First-principles data

- Sc4AgZnGa2 [R-3m], La replacing Sc (LaSc) (8-fold site), 1 in 16: PET-OMat-S (machine-learned potential) substitutional energy 0.8 eV
- D019 Ti3Sn [P63/mmc], Bi replacing Sn (BiSn), 1 in 6: PET-MAD-S 1.6 (machine-learned potential) substitutional energy 0.6 eV
- ZrSi2 [C2/c], Bi substituting for Si (next to 4 Si and 4 Zr), 1 in 20: DFT (r2SCAN) substitutional energy 1.7 eV
- OsSbTe [P21/c], Ir replacing Os (IrOs), 1 in 16: DFT (r2SCAN) substitutional energy -0.3 eV
- Sc4ZnC2Bi [P-6m2], W substituting for Sc (site 2 of 2), 1 in 16: hybrid DFT (HSE06) (remark: doubtful: it includes the strain energy of another functional's geometry) substitutional energy 1.1 eV
- SrCu2GeSe4 [Ama2], B replacing Ge (BGe), 1 in 4: hybrid DFT (HSE06) substitutional energy 1.5 eV
- ZrSe2 [P63/mmc], I replacing Se (ISe) (site 2 of 2), 1 in 24: DFT (LDA) (remark: doubtful: it includes the strain energy of another functional's geometry) substitutional energy -0.5 eV
- Sc2IrNi3 [R-3m], La replacing Sc (LaSc), 1 in 8: hybrid DFT (HSE06) substitutional energy 0.8 eV
- ordered Sn0.1875Ge0.8125 [Cm], In replacing Sn (InSn) (site 1 of 3), 1 in 6: AM05 (remark: doubtful: it includes the strain energy of another functional's geometry) substitutional energy 0.4 eV
- LaPdCuZn [R3m], Al substituting for Zn, 1 in 8: hybrid DFT (HSE06) substitutional energy -0.4 eV
- In7P3As3Sb [Imm2], S replacing P (SP) (site 2 of 3), 1 in 6: r2SCAN+SOC (remark: doubtful: it includes the strain energy of another functional's geometry) substitutional energy 0.1 eV
- CsInBr3 [R-3], Cd replacing In (CdIn) (site 1 of 2), 1 in 6: MACE-MPA-0 (machine-learned potential) substitutional energy 0.3 eV
- MgIn2SnAs4 [I-42m], Pb replacing In (PbIn), 1 in 10: BEEF-vdW substitutional energy 1.0 eV
- CsNaSb [I4/mmm], Bi replacing Sb (BiSb), 1 in 10: PET-MAD-S 1.6 (machine-learned potential) substitutional energy 0.2 eV
- Ag2W2O7 [P-1], vanadium replacing W (5-fold site), 1 in 8: PET-OMAD-S (machine-learned potential) substitutional energy 0.1 eV
- Pd2Te3 [R-3c], Br replacing Te (BrTe), 1 in 18: optB88-vdW (remark: doubtful: it includes the strain energy of another functional's geometry) substitutional energy -0.4 eV
- GeSb3Se6 [P1], Cl replacing Se (ClSe) (next to 1 Ge and 1 Sb), 1 in 18: rVV10 (remark: doubtful: the cells may differ in a second way, such as a distortion that only some of them made, so their differences needn't come from the stated change) substitutional energy -1.4 eV
- MgPd14Sb [P4/mmm], Pt replacing Pd (PtPd) (site 1 of 5), 1 in 28: vdW-DF-cx (remark: doubtful: it includes the strain energy of another functional's geometry) substitutional energy -0.1 eV
- L12 TaIr3, Mn replacing Ta (MnTa), 1 in 8: vdW-DF (remark: doubtful: it includes the strain energy of another functional's geometry) substitutional energy 2.0 eV
- TlSnGaF6 [P3], Ag replacing Sn (AgSn), 1 in 6: DFT (r2SCAN) substitutional energy 2.7 eV
- ScTi2Fe3 [P4/mmm], vanadium replacing Ti, 1 in 8: DFT (r2SCAN) substitutional energy 0.1 eV
- Ta3B4 [Immm], Re replacing Ta (ReTa) (7-fold site), 1 in 15: rev-vdW-DF2 (remark: doubtful: it includes the strain energy of another functional's geometry) substitutional energy 1.6 eV
- rock-salt TiC [Fm-3m], Lu substituting for Ti, 1 in 16: hybrid DFT (HSE06) (remark: doubtful: it includes the strain energy of another functional's geometry) substitutional energy 2.9 eV
- L12 MnPt3 [Pm-3m], Pd substituting for Pt, 1 in 24: r2SCAN-L (remark: doubtful: it includes the strain energy of another functional's geometry) substitutional energy 0.2 eV